Simulation summary

When Zr2SnS2Se4 in No. 156 is calculated with HSE06+D3(BJ), the calculated smallest direct gap is 1.735 eV and the hole mass (harmonic mean over directions) is 0.282 m_e.
We ran mBJ on MgCd3Te4 in No. 25 (applied [001]–[010] shear of +2.4%) and found that its calculated smallest direct gap is 2.024 eV.
When Sr2CaGaN3 in No. 123 (applied [110]–[001] shear of +1.8%) is calculated with DFT-HSE06, the calculated smallest direct gap is 0.394 eV, the energy relative to the unstrained cell is 0.546 meV/atom and the shear stress is 0.524 GPa.